First-principles data

Ga₂SnSiS₆ [P1, No. 1] / r2SCAN+rVV10 / incompressibility: 28 GPa
LiSnBr₃ [R3c, No. 161] / r2SCAN+rVV10 / incompressibility: 16 GPa
PuCo₆Ni₆B₆ [R-3m, No. 166] / r2SCAN meta-GGA / incompressibility: 219 GPa
Heusler YPd2Pb [Fm-3m] / r2SCAN meta-GGA / incompressibility: 106 GPa
ZrNi₂Si₂ [I4/mmm, No. 139] / r2SCAN meta-GGA / incompressibility: 184 GPa
BaSiF₆ (barium fluorosilicate) [R-3, No. 148] / r2SCAN+rVV10 / incompressibility: 54 GPa
PrPO₄ (praseodymium phosphate) [I4₁/a, No. 88], treated as non-magnetic / r2SCAN+rVV10 / incompressibility: 163 GPa
NiGa₅ [I4/mcm, No. 140] / r2SCAN meta-GGA / incompressibility: 91 GPa